{"formula": "CoPd2Si6", "sg": "P-3m1, no. 164", "xc": "SCAN", "density of states within about 0.2 eV of the Fermi level [states/eV per atom]": 0.170}
{"formula": "Sn7C3", "sg": "Imm2", "xc": "PET-OMat-S (machine-learned potential)", "formation energy [eV/atom]": 0.6}
{"formula": "Ca2LaAl9", "sg": "R-3m, no. 166", "xc": "SCAN", "density of states within about 0.4 eV of the Fermi level [states/eV per atom]": 0.429}
{"formula": "Pd3Si2", "sg": "R-3m", "case": "-1.2% biaxial strain in the (0001) plane", "xc": "MACE-MPA-0 (machine-learned potential)", "remark": "without LO-TO splitting", "highest zone-center phonon [cm-1]": 333}
{"formula": "CaGe2Si2", "sg": "P6_3/mmc, no. 194", "xc": "GGA-PBEsol", "formation energy [eV/atom]": -0.2}
{"formula": "K2MoO2S2", "sg": "C2/c, no. 15", "xc": "r²SCAN", "volume [Å³/atom]": 23}
{"formula": "ordered Ba0.5Sr0.5Te", "sg": "R3m, no. 160", "xc": "r²SCAN", "lowest optical phonon at the zone centre (negative if imaginary) [cm⁻¹]": 73.04, "mean electronic relative permittivity": 5.319, "long-wavelength refractive index (mean over directions)": 2.306, "birefringence (extraordinary less ordinary index)": 0.110}
{"formula": "CaBiS2Br", "sg": "C2/m, no. 12", "xc": "GGA-PBEsol", "lowest optical phonon at the zone centre (negative if imaginary) [cm⁻¹]": 33.24, "mean electronic relative permittivity": 6.517, "long-wavelength refractive index (mean over directions)": 2.553}